Computed values

Compound  Symmetry  Case  Theory  Remark  Result  experimental value
α-boron  -  (10-10)-plane biaxial strain: -1.6%  GGA-PBEsol  -  unit-cell parameter c 12.30 Å; mass per unit volume 2.576 g cm⁻³; mean distance to the closest neighbouring atom 1.705 Å; shortest bond length from B to its first coordination sphere 1.644 Å; longest B bond length in the first coordination shell 1.993 Å; out-of-plane strain normal to (10-10) 0.532 %  unstrained B (amorphous): density 2.3 g/cm³ (298 to 300 K); unstrained B (α-rhombohedral, R-3m): a = 4.91, c = 12.57 Å
HgCdTe2  P-4m2, No. 115  (100)-plane biaxial strain: +2%  GGA-PBEsol  -  unit-cell parameter c 6.620 Å; mass per unit volume 6.706 g cm⁻³; mean distance to the closest neighbouring atom 2.832 Å; shortest bond length from Te to its first coordination sphere 2.828 Å; longest Te bond length in the first coordination shell 2.848 Å; out-of-plane strain normal to (100) -1.823 %  -
ScGaN2  P-4m2  +1.5% uniaxial strain along [100]  GGA-PBEsol  -  unit-cell parameter c 4.627 Å; mass per unit volume 4.600 g cm⁻³; mean distance to the closest neighbouring atom 2.007 Å; shortest bond length from Sc to its first coordination sphere 2.071 Å; longest Sc bond length in the first coordination shell 2.077 Å; mean transverse strain ε_trans -0.461 %  -
LiInS2 (lithium thioindate)  P3m1, No. 156  -  GGA-PBE  doubtful  unit-cell parameter c 19.72 Å  -
LiNiLa2Sb4  P-4m2, No. 115  (100)-plane biaxial strain: -2%  GGA-PBE  -  unit-cell parameter c 9.916 Å; mass per unit volume 7.037 g cm⁻³; mean distance to the closest neighbouring atom 2.890 Å; shortest bond length from Ni to its first coordination sphere 2.594 Å; longest Ni bond length in the first coordination shell 2.630 Å; out-of-plane strain normal to (100) 1.416 %  -
SnSi4Ge5  R3m, No. 160  (10-10)-plane biaxial strain: -0.5%  GGA-PBEsol  -  unit-cell parameter c 48.85 Å; mass per unit volume 4.403 g cm⁻³; mean distance to the closest neighbouring atom 2.407 Å; shortest bond length from Sn to its first coordination sphere 2.537 Å; longest Sn bond length in the first coordination shell 2.624 Å; out-of-plane strain normal to (10-10) 0.314 %  -
Al10WTa  P312, No. 149  -2.4% uniaxial deformation along [11-20]  r²SCAN  -  unit-cell parameter c 8.937 Å; mass per unit volume 5.751 g cm⁻³; mean distance to the closest neighbouring atom 2.746 Å; shortest bond length from Al to its first coordination sphere 2.733 Å; longest Al bond length in the first coordination shell 2.877 Å; mean transverse strain ε_trans 0.568 %  -
AlMg  R-3m, No. 166  -1% uniaxial deformation along [1-100]  GGA-PBEsol  -  unit-cell parameter c 14.43 Å; mass per unit volume 2.234 g cm⁻³; mean distance to the closest neighbouring atom 2.966 Å; shortest bond length from Mg to its first coordination sphere 2.966 Å; longest Mg bond length in the first coordination shell 3.046 Å; mean transverse strain ε_trans 0.273 %  -